Computed values

a vacancy on the Si site near the SiO2-on-4H-SiC(11-20) interface (6.8 Å into the 4H-SiC from interface 1, at a site bonded to 4 C) was studied in HSE06 (remark: one site in one model; this method missed its lab check), where its vertical transition level for charge -1 to -2 above the VBM of 4H-SiC equals 2.90 eV, its ionic relaxation energy in charge state -2 after a vertical transition from charge state -1 equals 0.39 eV, its vertical transition level for charge -2 to -1 above the VBM of 4H-SiC equals 2.15 eV, its ionic relaxation energy in charge state -1 after a vertical transition from charge state -2 equals 0.36 eV and its ΔQ between the relaxed geometries of charge states -1 and -2 equals 0.9 amu^½ Å.